Computed values

Crystal, Space group, Case, Method, Remark, Result
ordered In0.25Al0.75As, #215, "Br replacing As, alloy with an ordered atomic arrangement", DFT-r2SCAN, -, Bader charge of the Br atom in charge state +2 -0.82 e; Bader charge of the Br atom in charge state 0 -0.89 e
N₅Ta₄, "I4/m, No. 87", "Fᵢ center, lowest-energy site, F coordinated by 6 N and 3 Ta", DFT-r2SCAN, -, minimum F-N distance 2.16 angstrom; minimum F-Ta distance 2.19 angstrom; F offset from the nearest ideal N position 1.64 angstrom
initially clean Al(111) surface with Cl at a coverage of 10.9 × 10¹⁴ cm⁻², -, "recoil ejection of AlCl2 from the surface, 3.154 eV kick of the AlCl₂ group as a whole away from the surface along its normal, attached through 2 Al-Cl bonds, Al 1.96 Å below the topmost atom, 0.83 nm² cell at 0 K, one trajectory, fragment = kicked atoms with any co-departing ligands, minus dropped ones", r2SCAN molecular dynamics, -, vertical rise of the escaping fragment at 666.4 fs 3.50 angstrom
α-cristobalite SiO₂(101) with a single-silanol density of 4.9 nm⁻², -, "band of the C-C stretch of CH2 bonded to C and Si (mixed with the C-C stretch of CH3 bonded to C; one mode per cell) at the reacting site after the step O-H* + Si(nPr)(OMe)3 → O-Si(nPr)(OMe)2* + MeOH, computational cell 1.6 nm² in area", rev-vdW-DF2, not checked against measurements; the product may have lower forms, surface-normal component of the infrared intensity per cell 0.2 km/mol
wurtzite GaN, P63mc, "Cd on Ga's site next to F on N's site, charge -1, atom: Ga with 1 F at 1.88 Å and 3 N at 1.90 to 1.92 Å, 1.9 Å from the defect", r2SCAN ΔSCF, "such values missed their lab check, which had only other elements", Ga 2p BE shift vs. pristine crystal 0.22 eV; Ga 2p initial-state CLS vs. defect-free bulk 0.16 eV; final-state contribution to the Ga 2p core-level shift relative to the perfect crystal 0.06 eV
amorphous InZnO_x (In/Zn = 5/1), -, "O atom (bonded to 3 In and 1 Zn; 3.86 Å from the defect) at interstitial H (charge +1; as a hydroxyl; nearest metals Zn at 2.5 Å, In at 2.6 Å, In at 2.6 Å, In at 3.0 Å and Zn at 3.2 Å)", DFT-r2SCAN, "not checked against measurements; a learned potential made the glass; without the cell's charged background, about 0.2 eV higher per unit of positive charge; with the core hole its sign may differ", "initial-state oxygen 1s core-electron binding energy minus its mean value in the film without defects -0.06 eV; O 1s binding energy shift without final-state effects, relative to the same atom in the absence of the defect 0.11 eV"
"Ge(100)-2×1 surface saturated with H–Ge–Ge–OH dimers, all oriented the same way within a row", -, "C atom (in C11H24HfN3; bonded to 3 H and N; one of 6 alike) of reacted HfCp(NMe2)3 (turned into C11H24HfN3 (with H from the slab, on O)), 0.78 nm⁻² coverage", HSE06 ΔSCF on r2SCAN+rVV10 geometries, "its lab check passed, but had no case like this; other products may be lower", "C 1s binding energy (referenced to the vacuum level of the adsorbate-free surface, calibrated to one measured line) 290.07 eV"
Ga₂O₃(010) (β phase) with a hydroxylated surface of 5.8 terminal and 5.8 bridging OH per square nanometre, -, "etch step *Ga + *OH + HCl(g) + H2O(g) → *Ga-Cl + H2O(g) + H2O(g) (HCl turning OH into H2O, with H2O as the proton's relay), simulation box with 1.37 nm² in-plane area", HSE06-D3(BJ)//r2SCAN+rVV10, not checked against measurements; a better way to the gas may need less, energy required to desorb both gaseous products 1.88 eV
exchange reaction NbH₂Cl₃(g) + SiH₄(g) → NbH₃Cl₂(g) + SiH₃Cl(g), -, -, r2SCAN-D4//ωB97X-D3(BJ), not checked against measurements, heat of reaction ΔH at 298 K 52.4 kJ mol⁻¹
Mo on Si's site near the interface of amorphous SiO2 on monolayer MoS2, -, "6.9 Å into the amorphous SiO2 from interface 2, at a site bonded to 4 O, Fermi level at the VBM of monolayer MoS2, against bcc Mo and Si", HSE06+D3(BJ), one site in one model; includes a wider rearrangement of the stack; a hybrid's energy for a metal is a doubtful reference; not checked against measurements, "ΔEf, charge state -1 8.63 eV"
bare Rh(111), -, "band of the Ti-Cl stretch of Cl bonded to Ti (one mode per cell) at the reacting site after the step TiCl4 → TiCl3* + Cl*, 1.0 nm² cell", rev-vdW-DF2, such values missed their lab check in r2SCAN+rVV10; the product may have lower forms, harmonic wavenumber 429 cm^-1
α-Al₂O₃(0001) surface without adsorbates, -, "band of the Al-F stretch of F bonded to Al (one mode per cell) at the reacting site after the step MoF6 → MoF5* + F*, computational cell 1.4 nm² in area", r2SCAN+rVV10, such values missed their lab check in r2SCAN+rVV10; the product may have lower forms, harmonic wavenumber 832 cm^-1
amorphous InGaZnO₄ with a surface OH density of 6.9 nm⁻², -, "reaction O-H* + W(NtBu)2(NMe2)2 → O-W(NtBu)2(NMe2)* + HNMe2 (first ligand exchange), simulation box cross-sectional area: 1.16 nm2", r2SCAN+rVV10, this method missed its lab check on barriers; one patch of a glass that a learned potential made, "overall Ea (max. rise from any state to a later state, incl. desorption) 0.54 eV"
amorphous InGaO_x (In/Ga = 1/5), -, "O atom (bonded to 2 In and 1 Ga; 3.82 Å from the defect) at interstitial H (charge -1; as a hydroxyl; nearest metals Ga at 2.5 Å, In at 2.7 Å, Ga at 2.7 Å, Ga at 2.9 Å and Ga at 2.9 Å)", DFT-r2SCAN, "not checked against measurements; a learned potential made the glass; metals trap two of the electrons, and in HSE06 such forms are almost never as stable as charge +1; without the cell's charged background, about 0.2 eV higher per unit of positive charge; with the core hole its sign may differ", "initial-state oxygen 1s core-electron binding energy minus its mean value in the film without defects -0.48 eV; O 1s binding energy shift without final-state effects, relative to the same atom in the absence of the defect 0.06 eV"
fluorinated (001) surface of monoclinic HfO₂ with a bridging F coverage of 7.6 nm⁻², -, "surface Hf atom (bonded to 4 O and 2 F, and to Cl of the adsorbate; 1.0 Å below the adsorbate-free surface's top heavy atom) beside intact adsorbed ZrCl4, 0.95 nm⁻² coverage", PBEsol ΔSCF on r2SCAN+rVV10 geometries, "its lab check passed, but had no case like this; one of several forms of this termination; the surface is metastable, as it has a lower form; less sure for a transition metal in a compound", hafnium 4f7/2 core-electron binding energy shift (ΔCEBE) from the same level in the substrate 0.05 eV
zinc blende GaN with Sr on 25% of the cation sites and Ti on 25% of the cation sites, -, "stress-free, one quasi-random Ga24Sr12Ti12N48 cell", DFT-r2SCAN, not checked against measurements, lattice constant a 4.789 angstrom
La₂O₃(s), P-3m1, etch reaction 1/2 La2O3(s) + 3 HCl(g) + 2 CO(g) → LaCl3(CO)2(g) + 1.5 H2O(g), RPBE//r2SCAN+rVV10, only r2SCAN+rVV10 has a lab check's verdict; the last uptake includes an O atom's return to its site, overall ΔE per removed atom -1.17 eV
Bi-doped Σ13 (431)[1̄11] symmetric tilt grain boundary in fcc Cu, -, 1 solute atom per 0.98 nm², DFT-PBEsol, only its sign in r2SCAN was checked against measurements, "effect of solute on work of separation, per solute atom, Rice-Wang (positive = cohesion-enhancing, negative = embrittling), without solute rearrangement to other surface sites -0.99 eV"
β-Si₃N₄(0001) with 6.0 NH₂/nm² and 6.0 NH/nm², -, "band of the umbrella of CH3 bonded to N (2 modes per cell) at the reacting site after the step N-H* + Mo(NtBu)2(NMe2)2 → N-Mo(NtBu)2(NMe2)* + HNMe2, computational cell 1.5 nm² in area", DFT-PBEsol, "not checked against measurements; the product may have lower forms; rough, from few k-points", in-plane IR intensity per cell (x + y) 6.5 km/mol
bare (110)-oriented molybdenum surface, -, "F atom (bonded to Ti) of intact adsorbed TiF4, 0.89 nm⁻² coverage", r2SCAN ΔSCF on r2SCAN+rVV10 geometries, not checked against measurements, "BE(F 1s) + Φ(adsorbate-free surface) − BE(F 1s, F bonded to Ti in TiF₄ gas) -4.13 eV; F 1s BE shift, initial-state part (adsorbate-free surface WF added, reference: F bonded to Ti in gas-phase TiF₄) -1.45 eV; F 1s BE shift due to final-state effects, referenced to F bound to Ti in TiF₄ vapor (WF of the adsorbate-free surface added to the BE) -2.68 eV"
"Ru/Si-terminated CsCl-type RuSi(110) precovered with 12.3 O per nm², with SiH₃SiHSiH₃ adsorbed", -, slab area 0.97 × 10⁻¹⁴ cm² per cell, rev-vdW-DF2, this method missed its lab check on clean surfaces; the surface itself rearranges; the layer rearranges into a lower form than its reference; the search may have missed a lower arrangement of the layer; may include a further rebuilding of the surface, formation energy ΔEf with respect to gaseous SiH₄ and H₂ -0.77 eV
the gas-phase protolysis SiH(CH3)3 + H2 → SiH2(CH3)2 + CH4, -, -, ωB97X-D3(BJ), -, entropy of reaction at 298 K and 1 bar 22.2 J/(mol K); ΔZPVE from reactants to products 15.5 kJ mol⁻¹
niobium, "Im3̄m, No. 229", "free-standing 1.17 nm thick (110) film, 5-atomic-layer slab, ordered O adsorption on the top side at a coverage of 6.4 × 10¹⁴ atoms/cm²", RPBE on rescaled r2SCAN geometries, not checked against measurements, "energy of adsorption per oxygen atom from 1/2 O₂, negative when bound, neglecting zero-point vibrations -4.12 eV"
monoclinic zirconia, -, "Ta_Zr–V_O, q = +1, 4-fold coordinated O site, host O–Zr bond lengths 2.15–2.27 Å", DFT-r2SCAN, such values missed their lab check, "O 1s EB(defective) − EB(pristine) in the initial-state picture for an atom 3.2 Å from the defect centre 0.22 eV; oxygen 1s initial-state core-level shift (CLS) in binding energy with respect to the pristine crystal, for the one atom with the lower value among 2 inequivalent types 3.4 Å from the center of the defect 0.14 eV; initial-state O 1s core-level shift (CLS, binding-energy scale) from pristine bulk for one atom in the shell 3.4 Å from the defect center, higher in value of the shell's 2 site classes 0.29 eV; O 1s EB(defective) − EB(pristine) in the initial-state picture for an atom 3.5 Å from the defect centre 0.19 eV; O 1s EB(defective) − EB(pristine) in the initial-state picture for an atom 3.9 Å from the defect centre 0.14 eV; O 1s EB(defective) − EB(pristine) in the initial-state picture for an atom 4.0 Å from the defect centre 0.19 eV"
aqueous oxidation of the Si-P bond of SiH2(OH)-PH2 (a cluster model of phosphorus-doped silicon) by H2O2 with NH3, -, "nonconcerted oxidation, 3 additional explicit H₂O, 1 M preformed etchant complex", r2SCAN-D4/SMD//B3LYP-D4, this method missed its lab check, Gibbs free energy of activation ΔG‡ at 25 °C for the greatest climb from the reactants or any previously reached minimum 43.6 kJ mol⁻¹; log10 of the pseudo-first-order Eyring rate constant per bond in s⁻¹ at 25 °C and 1 mol/L preassociated etchant 5.2
CH₃N(C)CH₂CHCH₂* → CH₃N(C)CH₂CCH₂* + H* on Ni(111), -, -, harmonic transition-state theory on optB88-vdW//rev-vdW-DF2, the same calculation in rev-vdW-DF2 missed its lab check on barriers, "log10(k1/s⁻¹), forward step, T = 200 °C 6.3; log10(k1/s⁻¹), forward step, T = 300 °C 7.5; log10(k1/s⁻¹), forward step, T = 400 °C 8.4; common logarithm of the rate constant of the back reaction in s⁻¹ per site, at 300 °C and unit coverages 7.9"
gaseous BCl2(NEt2), -, name: dichloro(diethylamino)borane, CCSD(T)//ωB97X-D3(BJ), -, vertical IP 9.44 eV
bixbyite indium oxide, "Ia3̄, No. 206", "Hg_In center, In site surrounded by 6 O atoms averaging 2.19 Å away, m_tot(q = +1) = 0 μB, m_tot(q = 0) = 1 μB", r2SCAN + one-dimensional multiphonon theory with HSE06 coupling, "the host also self-traps holes; such values missed their lab check badly, and real capture can be far faster", "direct multiphonon hole capture cross-section at 300 K, charge state 0 1.4e-15 cm²"
Pb/Au(100) (single adatom), -, -, transition-state theory on r2SCAN+rVV10, "this method missed its lab check on barriers; the prefactor is assumed, and may be tenfold off", single-path rate of place exchange between adatom and surface atom at 25 °C 430000 s⁻¹; single-path rate of place exchange between adatom and surface atom at 100 °C 8.7e+06 s⁻¹; single-path rate of place exchange between adatom and surface atom at 250 °C 2.7e+08 s⁻¹; single-path rate of place exchange between adatom and surface atom at 400 °C 1.8e+09 s⁻¹
bare Ta(110), -, "surface Ta atom (bonded to 10 Ta, and to S of the adsorbate; level with the adsorbate-free surface's top heavy atom; one of 3 alike) beside reacted H2S (split into S (on Ta) and 2 × H (on Ta)), coverage 0.81 per nm²", r2SCAN ΔSCF on r2SCAN+rVV10 geometries, other products may be lower, BE(Ta 4f7/2) relative to the Fermi edge with single-line experimental calibration 21.96 eV; tantalum 4f7/2 core-electron binding energy shift (ΔCEBE) from the same level in the substrate 0.39 eV; Ta 4f7/2 initial-state shift vs. the substrate line 0.43 eV; final-state (screening) contribution to the Ta 4f7/2 binding energy shift from the substrate line -0.04 eV
Ir(EtCp)(cyclo[CH₂CHCHCHCHCH]) adsorbed on Ir(100), -, -, r2SCAN+rVV10//rev-vdW-DF2, "the same calculation in rev-vdW-DF2 missed its lab check; an adsorbate's ring lies on the surface, and has nearly left its metal", "formation energy relative to Ir(s), CH₄(g) and H₂(g) 10.26 eV"
tetragonal polymorph of Hf₀.₅Zr₀.₅O₂ (P42/nmc), -, "polar-phase (011) in-plane lattice, ε∥ = +1%, this phase in its lowest-energy epitaxial orientation, single quasirandom Hf₁₆Zr₁₆O₆₄ supercell", HSE06 on r2SCAN+rVV10 geometries, the same calculation in r2SCAN+rVV10 missed its lab check, energy above the polar Pca2_1 film 62.4 meV per formula unit